Task: estimate the PBEsol ΔSCF on r2SCAN+rVV10 geometries result for an S atom (bonded to H and C, and to Mo of the surface) of intact adsorbed BuSH on Mo(110) with half a monolayer of O adsorbed at three-fold hollows in a (2×1) pattern (surface coverage 0.89 nm⁻²) (remark: its lab check passed, but had no case like this; at best metastable, as a reacted form is lower).
Answer: Fermi-referenced S 2p3/2 XPS binding energy calibrated to a single measured peak 163.64 eV

Task: estimate the LC-ωPBE-D3(BJ)/SMD//B3LYP-D4 result for Ge cluster model GeHF₂-GeH₃ undergoing Ge-Ge oxidation by HO₂⁻ in water (with 3 extra water molecules treated explicitly, 1 mol L⁻¹ etchant, oxidation via a multistep mechanism) (remark: this method missed its lab check; the change with temperature is unreliable; ωB97M-V's barriers for Ge and SiGe are far above those from measured etch rates).
Answer: log10(k_Eyring/s⁻¹) per bond at 80 °C with 1 mol/L etchant -5.8

Task: estimate the r²SCAN result for Tc on Si's site in zinc-blende SiGe (F-43m) (an ordered alloy, net spin 2 μB at charge +1 and 1 μB at charge 0) (remark: one charge would lose its carrier to a band; this method missed its lab check).
Answer: (0/1+) defect level above the top of the valence band -0.10 eV and (0/1+) defect level below the bottom of the conduction band 0.87 eV

Task: estimate the transition-state theory on optB88-vdW//r2SCAN+rVV10 result for the reaction [C6H5N]H* + Hf(NMe2)4 → [C6H5N]Hf(NMe2)3* + HNMe2 (Hf(NMe2)4 = tetrakis(dimethylamido)hafnium) at a full inhibitor layer of aniline (bound by aniline → C6H6N* + ½ H2; 2.0 per nm²) on clean (0001) surface of cobalt (1.47 nm² periodic slab, gas held at 10 Pa) (remark: not checked against measurements; an unconfirmed saddle; with estimated vibrations).
Answer: log k (base 10, k in s⁻¹) for the surface reaction from the adsorbed state at 250 °C 1.7

Q: What does rev-vdW-DF2 give for BHCl on the (211) surface of rhodium (remark: some starts fell apart, so it may be short-lived)?
A: The net Bader charge of the adsorbate is -0.04 e, the adsorbate-induced work function change, one adsorbate per 1.07 nm² is -0.16 eV and the ω_max of the adsorbate (harmonic) is 1729 1/cm.

Q: What does r²SCAN give for a Ga vacancy near the interface of Al2O3 on GaN(0001) (6.1 Å into the GaN from interface 1, the Ga face, (0001), of GaN against Al2O3, at a site bonded to 4 N) (remark: one site in one model; the defect moves or rebonds away from this site; the same calculation in HSE06 missed its lab check)?
A: The effective U for charge state +3 is 0.82 eV.

Task: estimate the PBEsol result for polar orthorhombic (Pca21) Hf0.5Zr0.5O2 with Ga on 6.25% of the cation sites and F on 3.12% of the anion sites (stress-free, one quasi-random Hf15Zr15Ga2O62F2 cell, uniform polarization reversal with the polar and spacer layers swapping roles) (remark: not checked against measurements).
Answer: relative energy of the reversed state (initial state = 0, dopants not redistributed) 34.9 meV per formula unit and half the switched polarization along c 47.7 μC/cm²

Q: What does RPBE-D3//r2SCAN+rVV10 give for acetone adsorbed on bare anatase TiO2(101) (intact molecule, surface coverage 0.86 nm^-2)?
A: The adsorption energy (negative if bound) is -0.86 eV.

Task: estimate the a mean-field microkinetic model on r2SCAN+rVV10//rev-vdW-DF2 (worse than guessing on published processes) result for ruthenium thermal ALD on the Ru(0001) surface by alternating Ru(CH₂CHCHCH₂)(CO)₃ and (CH₃)₃CNH₂ pulses (doses: 10 Pa for 2 s then 100 Pa for 10 s, with 5 s purges) (remark: this model missed its lab check; the precursor already loosens a ligand as it lands; the model has no sink for the precursor's carbon, so any that stays limits growth; no growth of Ru, with solid C favoured; that may be false, as this functional puts deposition too far uphill).
Answer: net GPC (Ru, 200 °C) 0.00 atoms/nm², net GPC (Ru, 300 °C) 0.00 atoms/nm² and net GPC (Ru, 400 °C) 0.00 atoms/nm²

Q: What does HSE06 give for polar orthorhombic (Pca21) ZrO2 with La on 6.25% of the cation sites, Ge on 3.12% of the cation sites and compensating vacancies on 1.56% of the O sites (stress-free, one quasi-random Zr29La2GeO63 cell, single domain, axis 1 the long one and 3 along the polarization as counted from fluorite) (remark: not checked against measurements; the polar phase is strongly distorted)?
A: The C11 is 308 GPa, the C22 is 370 GPa, the C33 is 373 GPa, the C23 is 124 GPa, the C13 is 101 GPa and the C12 is 119 GPa.

Task: estimate the r2SCAN ΔSCF result for Hf on In's site next to interstitial O in InGaZnO4 (P2/m) (Ga and Zn ordered in rows, charge -1, on the O site with 1 Zn at 1.98 Å and 3 In at 2.15 to 2.17 Å and the In site with 6 O at 2.15 to 2.21 Å, atom: O with 1 Hf at 2.04 Å, 2 Zn at 2.04 to 2.58 Å, 1 In at 2.06 Å and 4 O at 2.40 to 2.55 Å, part of the defect) (remark: such values missed their lab check).
Answer: O 1s BE shift referenced to the mean over O sites in the pristine host -1.81 eV, initial-state component of the O 1s XPS chemical shift, referenced to the mean of all oxygen sites in the defect-free crystal -1.75 eV and ΔEB(O 1s) due to final-state effects (vs. site-averaged O in the pristine host) -0.06 eV

Q: What does r2SCAN+rVV10 give for Sr-doped monoclinic HfO₂ (P21/c) with Sr on 6.25% of cation sites and charge-compensating vacancies on 3.12% of O sites (on a (111) polar-phase template at 0% epitaxial strain, in its own energetically favored orientation, one Hf₃₀Sr₂O₆₂ quasirandom configuration) (remark: the monoclinic phase is strongly distorted)?
A: The density is 9.593 g cm⁻³ and the effective polar phonon wavenumber is 273 1/cm.

Q: What does PBEsol + a wind-force scattering model give for the jump of one host Al atom into a neighboring Al vacancy in Al3Hf (I4/mmm) (2.96 Å jump with fractional vector 0, -0.5, 0.25, from the 2b Al site to the 4d Al site, D022 structure) (remark: the same calculation in r2SCAN missed its lab check; the scattering model may not suit this case; its sign is often wrong in transition metals)?
A: The electron-wind coefficient K = Z*_wind ρ for current along the jump (negative for a push along the electron flow) is -268 μΩ·cm.

Q: What does r²SCAN give for a +2 charged peroxide defect (self-trapped holes) in amorphous Ga₂O₃ (on atoms within a few Å of an O site at the top of the valence band, originally bonded to Ga at 1.78 Å, Ga at 1.78 Å) (remark: a learned potential made the glass; not checked against measurements, and a related check on crystals missed; a single hole may be bound too weakly; one site in one model)?
A: The defect correlation energy U_eff is -0.08 eV.

Q: What does HSE06-D3(BJ)//r2SCAN+rVV10 give for the reaction PH3(g) → PH2* + H* (dissociative adsorption; PH2 goes to the Ga rest atom and H to the Ga adatom) at an adatom and the nearest rest atom (bare Ga and bare Ga) on clean GaN(0001) 2x2, Ga adatom model (periodic surface cell, 1.05 nm²) (remark: not checked against measurements)?
A: The energy of adsorption before reaction, with negative values for bound states is -1.45 eV and the E_rxn (product vs. separated reactants) is -1.83 eV.

Q: What does RPBE + dilute-defect thermodynamics with r2SCAN vibrations give for Ru on Si's site in RuSi (Pm-3m) (remark: not checked against measurements)?
A: The base-10 logarithm of the equilibrium number of defects per lattice site at 400 °C in the stoichiometric compound is -27.5, the log10 of the equilibrium defect concentration per lattice site at 400 °C with 0.2 at.% excess Ru is -23.7 and the log10 of the equilibrium defect concentration per lattice site at 400 °C with 0.2 at.% excess Si is -31.3.